DFT results

Q: What does r2SCAN+rVV10 give for K<sub>2</sub>TlSbI<sub>6</sub> (R3)?
A: The avg. Bader charge (K) is 0.84 e, the avg. Bader charge (Tl) is 0.59 e, the avg. Bader charge (Sb) is 1.07 e and the avg. Bader charge (I) is -0.56 e.